Crystal  Space group  System  Functional  Remark  Result
Sr2PdAu3Ge4  C222  -  SCAN  -  density of states within about 0.4 eV of the Fermi level 0.370 states/eV per atom
orthorhombic WRuO4  Cmmm  N(O) (next to 2 Ru and 1 W), biaxial ε_∥ = -2% on (010) ≡ {110}_tet, 25% N  r2SCAN  doubtful: the average over energy may be far from the value at the Fermi level itself, and can even change the other way  density of states within about 0.4 eV of the Fermi level 0.445 states/eV per atom
Co3Al8  C2/m  neutral Co vacancy (next to 11 Al and 1 Co), 33-atom cell  PBE  -  density of states within about 0.4 eV of the Fermi level 0.445 states/eV per atom
HfTa2C3  P-3m1  -  PBE  -  density of states within about 0.4 eV of the Fermi level 0.287 states/eV per atom
hexagonal ZrMoSe4  P-6m2  -  GFN1-xTB (tight binding)  doubtful: it relaxed to a cell whose proportions differ from the given one's by over 8%  density of states within about 0.4 eV of the Fermi level 0.378 states/eV per atom
orthorhombic BaTaNb2O6  Amm2  Vac(O)[0] (next to 2 Nb and 2 Ta), 30-atom supercell  r2SCAN  -  density of states within about 0.4 eV of the Fermi level 0.304 states/eV per atom
tetragonal Mn2AgAl  P4/mmm  -  PBEsol  not the ground state  density of states within about 0.4 eV of the Fermi level 0.802 states/eV per atom; spin polarisation near the Fermi level -33.73 %; largest spin moment on one atom 2.698 μB
rhombohedral Ti2CN  R-3m  -  LDA  -  density of states within about 0.4 eV of the Fermi level 0.321 states/eV per atom
tetragonal Fe2CoZn  P4/mmm  -  PBE  -  density of states within about 0.4 eV of the Fermi level 0.681 states/eV per atom; spin polarisation near the Fermi level -51.91 %; largest spin moment on one atom 2.591 μB
Ru3CoAl6  P3m1  -  MS2  -  density of states within about 0.4 eV of the Fermi level 0.546 states/eV per atom
monoclinic Pt3Se2Te4  Cm  -  PBE  -  density of states within about 0.4 eV of the Fermi level 0.346 states/eV per atom
rhombohedral CuAlTe2  R-3m  Cd(Cu), 1 in every 7 substituted  PBEsol  doubtful  density of states within about 0.4 eV of the Fermi level 0.349 states/eV per atom
orthorhombic FeNiB2  Amm2  -  PBEsol  -  density of states within about 0.4 eV of the Fermi level 0.457 states/eV per atom; spin polarisation near the Fermi level -4.65 %; largest spin moment on one atom 0.946 μB
Au3CuSn4  P-3m1  In substituting for Sn (next to 3 Au and 3 Cu), 1 in 16  r2SCAN  -  density of states within about 0.4 eV of the Fermi level 0.290 states/eV per atom
cubic MnPtSb  F-43m  Sb(Pt)[0], 24-atom supercell  PBEsol  -  density of states within about 0.4 eV of the Fermi level 0.390 states/eV per atom; spin polarisation near the Fermi level 2.35 %; net spin moment of the cell 34.55 μB; largest spin moment on one atom 3.889 μB
RhIr3O8  Cmmm  neutral Rh-on-Ir antisite (site 1 of 2), 24-atom cell  LDA  -  density of states within about 0.4 eV of the Fermi level 0.474 states/eV per atom